First-principles data

Task: estimate the PBEsol ΔSCF on r2SCAN geometries result for the H-O pair (H_i–O_C) in 4H-silicon carbide in P63mc, no. 186 (4H polytype, charge +1, on the C site with 4 Si at 1.88 to 1.90 Å, atom: C with 4 Si at 1.88 to 1.93 Å, 3.1 Å from the defect) (remark: such values missed their lab check).
Answer: C 1s XPS chemical shift vs. the equivalent site in the defect-free crystal 0.65 eV and C 1s XPS chemical shift vs. the mean of all carbon sites in the defect-free crystal 0.63 eV

Q: What does PBEsol ΔSCF on r2SCAN+rVV10 geometries give for a C atom (in C2H6Al; bonded to 3 H and Al; one of 2 alike) of the adsorbed product of the step N-H* + AlMe3 → N-AlMe2* + CH4 on AlN(10-10), with one NH2 on each top Al and one H on each top N (coverage 1.08 per nm²) (remark: not checked against measurements; the product may have lower forms)?
A: The C 1s XPS chemical shift vs. gas-phase Al(CH3)3 (its C bonded to 3 H and Al) is -1.76 eV.

Task: estimate the HSE06 ΔSCF on r2SCAN+rVV10 geometries result for a C atom (in C7H12HfNO; bonded to H, 2 C and Hf; one of 5 alike) of the adsorbed product of the step O-Hf(C5H5)(NMe2)2* + H2O → O-Hf(C5H5)(NMe2)(OH)* + HNMe2 (earlier: HfCp(NMe2)3 binds at O-H and loses NMe2 as HNMe2) on OH-terminated α-cristobalite SiO2(101) bearing 4.9 single Si–OH groups per square nanometer (surface coverage 0.61 nm⁻²) (remark: not checked against measurements; the product may have lower forms).
Answer: C 1s binding energy shift relative to C bonded to H, 2 C and Hf in gas-phase HfCp(NMe2)3 0.39 eV

Q: What does PBEsol ΔSCF on r2SCAN+rVV10 geometries give for a C atom (in CH3S; bonded to 3 H and S) of reacted MeSH (split into CH3S (on Si) and H (on Si)) on bare Si(100), with buckled dimers (p(2×2)) (coverage 0.85 per nm²) (remark: not checked against measurements; other products may be lower)?
A: The core-level C 1s binding-energy shift (relative to C bonded to 3 H and S in gaseous MeSH) is -1.62 eV.

Q: What does PBEsol ΔSCF on r2SCAN+rVV10 geometries give for a C atom (bonded to H, N and C, and to Mo of the surface; one of 2 alike) of intact adsorbed 1,3-dimethylimidazol-2-ylidene on clean (110) surface of molybdenum (surface coverage 0.89 nm⁻²) (remark: not checked against measurements)?
A: The core-level C 1s binding-energy shift (relative to C bonded to H, C and N in gaseous IMe, after adding the adsorbate-free surface's work function) is -0.94 eV.

Task: estimate the r2SCAN ΔSCF on r2SCAN+rVV10 geometries result for a C atom (in C6H18HfN3; bonded to 3 H and N; one of 6 alike) of the adsorbed product of the step O-H* + Hf(NMe2)4 → O-Hf(NMe2)3* + HNMe2 on Ge(100)-(2×1), with one OH and one H on each dimer, and every OH on the same side of the row (coverage 0.78 per nm²) (remark: not checked against measurements; the product may have lower forms).
Answer: C 1s XPS chemical shift vs. C bonded to 3 H and one N in gaseous tetrakis(dimethylamido)hafnium -0.72 eV, initial-state contribution to ΔCEBE(C 1s) w.r.t. C bonded to 3 H and N in an isolated Hf(NMe2)4 molecule 0.37 eV and screening contribution ΔE_scr to the C 1s XPS shift from C with 3 H and one N as nearest neighbours in Hf(NMe2)4 vapour -1.09 eV

Q: What does HSE06 ΔSCF on r2SCAN+rVV10 geometries give for a C atom (in C6H6N; bonded to H and 2 C; C-C 1.39 to 1.40 Å) of the adsorbed product of the step OH* + aniline → NHPh* + H2O on hydroxylated bixbyite Y2O3(111), with 3.1 bridging OH per nm² (coverage 0.52 per nm²) (remark: not checked against measurements; the product may have lower forms)?
A: The core-level C 1s binding-energy shift (relative to C bonded to H and 2 C in gaseous aniline, 1.39 and 1.40 Å from its heavy neighbours) is -1.51 eV.

Task: estimate the PBEsol ΔSCF on r2SCAN+rVV10 geometries result for a C atom (in C2H5O2; bonded to 3 H and C) of reacted acetic acid (turned into C2H5O2 (with H from the slab, on Si)) on (2×1)-reconstructed Si0.5Ge0.5(100) with each dimer atom capped by a single H (surface coverage 0.82 nm⁻²) (remark: not checked against measurements; one random arrangement of the alloy; other products may be lower).
Answer: ΔE_B(C 1s) relative to C coordinated by 3 H and one C in AcOH gas -1.64 eV